First-principles data

Ge5SiP6, 2D sheet; PBE; conduction band minimum below the vacuum level: 3.96 eV
InGaTe2, sheet; PBE (remark: doubtful); conduction band minimum below the vacuum level: 4.15 eV
Bi2Te3, 2D sheet; PBE+D3(BJ); conduction band minimum below the vacuum level: 4.37 eV
SnP2S6, 2D sheet, +4% in-plane biaxial strain; PBE+D3; conduction band minimum below the vacuum level: 5.32 eV
Hf3SnSSe7, 2D sheet; PBE; conduction band minimum below the vacuum level: 5.61 eV
VAsBr, sheet, +1% biaxial strain in its plane; PBE (remark: doubtful: the smearing may have much effect on the result); conduction band minimum below the vacuum level: 4.00 eV
GaS, 2D sheet; PBEsol; conduction band minimum below the vacuum level: 3.77 eV
WMoS4, sheet; HSE06@PBE; conduction band minimum below the vacuum level: 3.73 eV
PbS, 2D sheet, constrained to the PbSe lattice; LAK; conduction band minimum below the vacuum level: 2.75 eV
SbNbC2, 2D sheet, uniaxial strain of +2.4% in the sheet plane, transverse to the shortest primitive vector; PBE+SOC (remark: doubtful); conduction band minimum below the vacuum level: 5.01 eV
BiTeCl, 2D sheet, uniaxially strained by +1.6% along a shortest lattice vector; SCAN (remark: doubtful); conduction band minimum below the vacuum level: 4.18 eV
SnO, 2D sheet, +4% in-plane biaxial strain; PBEsol; conduction band minimum below the vacuum level: 2.81 eV
MgSnS2, 2D sheet, uniaxially strained by +4% along a shortest lattice vector; LDA (remark: doubtful); conduction band minimum below the vacuum level: 4.82 eV
ordered MoS1.5Se0.5, 2D sheet; PBEsol (remark: doubtful); conduction band minimum below the vacuum level: 4.24 eV
PbO, 2D sheet, +0.75% in-plane biaxial strain; PBEsol; conduction band minimum below the vacuum level: 2.11 eV
P, 2D sheet; r²SCAN; conduction band minimum below the vacuum level: 4.13 eV